Simulation summary

Compound	System	Functional	Remark	Average F–Ru ICOHP of added F bonded to 1 Ru [eV]	Mean ICOBI per F–Ru bond, added F with 1 Ru neighbors
(2×2)-O/Ru(0001) (1/4 ML O, hcp) with an additional 15.9 F nm⁻² adsorbed	surface area of 1.01 nm² per cell	r2SCAN+rVV10	a rebuilt layer, which a real surface needn't reach; from a provisional projection	-4.74	0.63